- P42/mnm IrO2(110) on Fm-3m SrO(100): r2SCAN+rVV10 (remark: this method failed a lab check: work of separation) work of separation (WoS) 1.25 J m⁻²
- hexagonal ruthenium (0001)/hexagonal Nb3Se4 (10-10) interface: r2SCAN+rVV10 work of separation (WoS) 2.10 J m⁻², minimum distance across the interface d_min 2.52 Å, contact potential across the interface 1.47 eV
- orthorhombic V2MoO8 (010)/rhombohedral KPrS2 (10-14) interface: r2SCAN+rVV10 with HSE06 band edges (remark: 4f levels left out) valence band step from KPrS2 to V2MoO8 -2.04 eV, conduction band step from KPrS2 to V2MoO8 -3.16 eV
- I4/mmm K2HgO2(001) on R-3m Sr3P2O8(0001): r2SCAN+rVV10 with HSE06 band edges valence band step from Sr3P2O8 to K2HgO2 0.624 eV, conduction band step from Sr3P2O8 to K2HgO2 -3.62 eV
- orthorhombic silver sulfate (011)/tetragonal barium titanate (110) interface: r2SCAN+rVV10 work of separation (WoS) 1.29 J m⁻², minimum distance across the interface d_min 2.33 Å, interfacial dipole energy -0.358 eV
- Zr2Y3N4 (C2/m, monoclinic): r2SCAN enthalpy of formation -1.7 eV atom⁻¹
- Pt(111) on Al2SiO5(101) (andalusite structure): r2SCAN+rVV10 with HSE06 band edges Schottky barrier height for electrons 3.53 eV
- R3m MoS2(0001) on P42/mbc PdSe(001): r2SCAN+rVV10 work of separation (WoS) 0.564 J m⁻², minimum distance across the interface d_min 2.44 Å, interfacial dipole energy -0.458 eV
- interface between manganese monosilicide and SiGe (100): r2SCAN with HSE06 band edges Schottky barrier height for electrons 0.669 eV, Schottky barrier height for holes 0.365 eV
- monolayer ZrSe2 on Al(111): r2SCAN+rVV10 with HSE06 band edges (remark: this method failed a lab check: a barrier's change between two contacts, against spectra) Schottky barrier height for electrons 0.240 eV, Schottky barrier height for holes 0.803 eV
- Ni3Te2 (P2_1/m, monoclinic): r2SCAN+rVV10 largest atom-resolved magnetic moment 0.16 μ_B, spontaneous magnetization 0.04 T, unsigned degree of spin polarisation at E_F 24 %
- F-43m LiAlGe(110) on C2/m AlWO4(20-1): r2SCAN+rVV10 work of separation (WoS) 1.08 J m⁻², minimum distance across the interface d_min 1.83 Å, interfacial dipole energy -1.87 eV
- orthorhombic lanthanum chromite (100)/perovskite neodymium scandate (100) interface: r2SCAN+rVV10 with HSE06 band edges (remark: 4f levels left out) valence band step from NdScO3 to LaCrO3 1.03 eV, conduction band step from NdScO3 to LaCrO3 -0.681 eV
- Fd-3m Si(100) on P42/mmc PtS(110), fit 2: r2SCAN+rVV10 work of separation (WoS) 2.17 J m⁻², minimum distance across the interface d_min 2.23 Å, interfacial dipole energy -0.471 eV
- I4/mmm RbAgO(110) on I41/amd YPO4(100): r2SCAN+rVV10 with HSE06 band edges valence band step from YPO4 to RbAgO 2.19 eV, conduction band step from YPO4 to RbAgO -2.80 eV
- P21/c NdS2(100) on Fm-3m CaS(100): r2SCAN+rVV10 with HSE06 band edges (remark: 4f levels left out) valence band step from CaS to NdS2 0.885 eV, conduction band step from CaS to NdS2 -1.49 eV